{"compound": "Cl-decorated Σ5 (310)[001] symmetric tilt grain boundary in bcc Mo", "system": "boundary loaded with 1.27 solute atoms per nm²", "method": "DFT-r2SCAN", "remark": "this method missed its lab check", "strongest-binding-site segregation energy, relative to the most stable site in bulk Mo (negative if bound) [eV]": -1.80}